First-principles data

With r²SCAN, we obtain for the 12 O atoms (those within 4 Å of the defect) at an O vacancy holding one H (charge +1; as H on metal; the missing O was bonded to 1 In, 1 Ga and 1 Zn; nearest metals Ga at 1.9 Å, Zn at 2.2 Å, Zn at 2.7 Å, In at 3.0 Å and Ga at 3.7 Å) in In-Ga-Zn oxide (amorphous, 2:1:2 metal atomic ratio) (remark: not checked against measurements; a learned potential made the glass; without the cell's charged background, about 0.2 eV higher per unit of positive charge) a mean initial-state O 1s binding-energy shift (relative to the same atoms without the defect) of 0.08 eV. Calculations on the 12 O atoms (those within 4 Å of the defect) at an O vacancy holding one H (charge +1; as H on metal; the missing O was bonded to 2 Ga and 1 Zn; nearest metals Ga at 1.8 Å, Zn at 2.1 Å, Ga at 2.8 Å, Zn at 2.9 Å and Ga at 3.2 Å) in gallium zinc oxide (amorphous, 1 Ga per 1 Zn) with r²SCAN (remark: not checked against measurements; a learned potential made the glass; without the cell's charged background, about 0.2 eV higher per unit of positive charge) yield a mean initial-state O 1s binding-energy shift (relative to the same atoms without the defect) of 0.06 eV. With r²SCAN, we obtain for the 11 O atoms (those within 4 Å of the defect) at interstitial H (charge -1; as H on metal; nearest metals Ga at 1.7 Å, In at 1.8 Å, Ga at 2.7 Å, In at 3.1 Å and Ga at 3.3 Å) in indium gallium oxide (amorphous, 1 In per 1 Ga) (remark: not checked against measurements; a learned potential made the glass; usually not the lowest form at this charge; includes a lasting rearrangement of the glass; without the cell's charged background, about 0.2 eV higher per unit of positive charge) a mean initial-state O 1s binding-energy shift (relative to the same atoms without the defect) of 0.16 eV. Calculations on the 15 O atoms (those within 4 Å of the defect) at an O vacancy holding one H (charge -1; as H on metal; the missing O was bonded to 1 In, 1 Ga and 1 Zn; nearest metals Zn at 2.2 Å, Ga at 2.2 Å, In at 2.5 Å, Ga at 2.8 Å and Zn at 3.1 Å) in In-Ga-Zn oxide (amorphous, 1:4:1 metal atomic ratio) with r²SCAN (remark: not checked against measurements; a learned potential made the glass; it may ionize in a larger cell; metals trap two of the electrons, and in HSE06 such forms are almost never as stable as charge +1; without the cell's charged background, about 0.2 eV higher per unit of positive charge) yield a mean initial-state O 1s binding-energy shift (relative to the same atoms without the defect) of 0.01 eV. Calculations on the 14 non-hydroxyl O atoms (those within 4 Å of the defect) at interstitial H (charge -1; as a hydroxyl; nearest metals Zn at 2.5 Å, Ga at 2.5 Å, Ga at 2.6 Å, Ga at 2.6 Å and Ga at 2.8 Å) in gallium zinc oxide (amorphous, 5 Ga per 1 Zn) with r²SCAN (remark: not checked against measurements; a learned potential made the glass; metals trap two of the electrons; without the cell's charged background, about 0.2 eV higher per unit of positive charge) yield a mean initial-state O 1s binding-energy shift (relative to the same atoms without the defect) of -0.11 eV. Calculations on the 12 O atoms (those within 4 Å of the defect) at interstitial H (charge -1; as H on metal; nearest metals Ga at 1.6 Å, In at 2.1 Å, In at 2.6 Å, In at 3.2 Å and In at 3.5 Å) in amorphous In-Ga oxide (In:Ga = 2:1) with r²SCAN (remark: not checked against measurements; a learned potential made the glass; usually not the lowest form at this charge; without the cell's charged background, about 0.2 eV higher per unit of positive charge) yield a mean initial-state O 1s binding-energy shift (relative to the same atoms without the defect) of -0.20 eV. With r²SCAN, we obtain for the 12 non-hydroxyl O atoms (those within 4 Å of the defect) at interstitial H (charge -1; as a hydroxyl; nearest metals Zn at 2.3 Å, Zn at 2.3 Å, Zn at 2.4 Å, Zn at 2.4 Å and Zn at 2.5 Å) in gallium zinc oxide (amorphous, 1 Ga per 5 Zn) (remark: not checked against measurements; a learned potential made the glass; it may ionize in a larger cell; metals trap two of the electrons, and in HSE06 such forms are almost never as stable as charge +1; includes a lasting rearrangement of the glass; without the cell's charged background, about 0.2 eV higher per unit of positive charge) a mean initial-state O 1s binding-energy shift (relative to the same atoms without the defect) of -0.22 eV. With r²SCAN, we obtain for the 12 O atoms (those within 4 Å of the defect) at interstitial H (charge -1; as H on metal; nearest metals Zn at 1.7 Å, Ga at 1.9 Å, Zn at 2.4 Å, Ga at 2.5 Å and In at 3.4 Å) in In-Ga-Zn oxide (amorphous, 1:2:1 metal atomic ratio) (remark: not checked against measurements; a learned potential made the glass; usually not the lowest form at this charge; without the cell's charged background, about 0.2 eV higher per unit of positive charge) a mean initial-state O 1s binding-energy shift (relative to the same atoms without the defect) of -0.14 eV.